Simulation summary

We ran r²SCAN + Landauer transport on Co substituting for Al at the Σ5 (310)[001] symmetric tilt grain boundary in CsCl-type RuAl (3.55 solute atoms per nm²) (remark: this method missed its lab check on pure metals' clean boundaries; what a magnetic solute adds depends strongly on the functional; may not be converged) and found that its specific resistance added to the clean boundary's is 0.22 fΩ m², its specific resistance is 2.61 fΩ m², its mean electron reflection probability is 77.3 % and its Landauer conductance per area is 0.2963 ×10¹⁵ S/m².